We ran PBEsol ΔSCF on r2SCAN+rVV10 geometries on an N atom (bonded to 2 C and Hf) of intact adsorbed HfCp(NMe2)3 on clean NiSi(010) slab (Miller indices referred to the Pnma cell with b shortest) (coverage = 0.44/nm2) (remark: not checked against measurements; the thin slab distorts; the surface is metastable, as it has a lower form) and found that its core-level N 1s binding-energy shift (relative to N bonded to 2 C and Hf in gaseous HfCp(NMe2)3, a mean over 3 such atoms, after adding the adsorbate-free surface's work function) is -0.06 eV.